Calculated properties

otherwise H-terminated Si(001)-2×1, band of the antisymmetric B-H stretch of BH2 bonded to Ge and Si (one mode per cell) at the reacting site after the step B2H6(g) → BH3* + BH3(g) (at the two atoms of one dimer (bare Si and bare Ge)), 2.4 nm² surface cell | r2SCAN+rVV10 (remark: not checked against measurements; this method's intensities are noisy on Si and Ge, and weak ones by twofold or more; the product may have lower forms) | infrared intensity (per cell, field normal to the surface): 0.0 km/mol